First-principles data

| Compound | Symmetry | Theory | ΔH<sub>f</sub> [eV per atom] |
|---|---|---|---|
| Ca<sub>2</sub>MgPd<sub>2</sub> | No. 71 | PBEsol | -0.6 |